Computed values

According to r2SCAN on r2SCAN+rVV10 geometries, the adsorbed product of the step O-Hf(C5H5)(NMe2)2* + H → O-Hf(C5H5)(NMe2)(NMeCH2)* + H2 (earlier: HfCp(NMe2)3 binds at O-H and loses NMe2 as HNMe2) on α-cristobalite SiO2(101) with 4.9 single silanols per nm² (coverage 0.61 per nm²) (remark: the product may have lower forms) has a vacuum level with the adsorbate relative to that of the adsorbate-free surface of -0.55 eV.